Simulation summary

LAK ΔSCF on r2SCAN geometries run on orthorhombic Hf0.5Zr0.5O2 slab between the (111) surfaces of two TiN electrodes, Ti atom (bonded to 5 N at 2.05 to 2.16 Å and 1 O at 2.18 Å; bonded to the added O; 2.4 Å into the electrode from the electrode's outer plane that the polarization points towards) at O on N's site (1.2 Å into the electrode from the electrode's outer plane that the polarization points towards) in a stack (remark: atoms' shifts narrowly missed their lab check; one small model of the interface; the stack's own moments are left out) finished: core-level Ti 2p3/2 binding energy (from the Fermi level, calibrated to one measured line) = 455.11 eV, core-level Ti 2p binding-energy shift (relative to the mean line inside the electrode without the defect) = 0.12 eV
PBEsol ΔSCF on r2SCAN+rVV10 geometries run on chlorinated rutile TiO2(110), with 2.6 terminal Cl and 2.6 bridging Cl per nm², surface Ti atom (bonded to 5 O and Cl; 2.7 Å below the adsorbate-free surface's top heavy atom) beside reacted F2 (split into 2 × F (on Ti)), surface concentration Γ = 0.87 nm⁻² (remark: its lab check passed, but had no case like this; its calibration, in a metal, may not carry over; other products may be lower; less sure, as electrons probably drifted into a level that the hole pulls down; less sure for a transition metal in a compound) finished: core-level Ti 2p3/2 binding energy (from the vacuum level of the adsorbate-free surface, calibrated to one measured line) = 463.59 eV
PBEsol ΔSCF on r2SCAN+rVV10 geometries run on pristine (001) facet of C54-type TiSi2, surface Ti atom (bonded to 7 Si, and to F and C of the adsorbate; level with the adsorbate-free surface's top heavy atom; one of 2 alike) beside intact adsorbed CF2, surface concentration Γ = 0.64 nm⁻² (remark: its lab check passed, but had no case like this; the thin slab distorts; the surface is metastable, as it has a lower form; its calibration, in a metal, may not carry over; at best metastable, as a reacted form is lower) finished: core-level Ti 2p3/2 binding energy (from the Fermi level, calibrated to one measured line) = 453.85 eV